wurtzite cadmium monoxide (No. 186) by r²SCAN => energy of formation -1.2 eV/atom; vs experiment: CdO (monteponite, Fm-3m): formation enthalpy = -1.338 eV/atom
orthorhombic ordered MgTe0.5S0.5 (No. 33) by r²SCAN+rVV10 => energy of formation -1.3 eV/atom
tetragonal Ca15ZnO16 (No. 141) by r²SCAN0 => energy of formation -2.6 eV/atom
trigonal K2LaTh5O11N (No. 164) by HSE06 => energy of formation -3.3 eV/atom
Sc8C5F3 (P-4m2) by r²SCAN => energy of formation -1.6 eV/atom
monoclinic Zn16Sn8O31Se (No. 8) by r²SCANh => energy of formation -1.7 eV/atom
RuOs (Pmma) by PBEsol => energy of formation 0.0 eV/atom
cubic VNi20Al2B6 (No. 216) by r²SCAN => energy of formation -0.4 eV/atom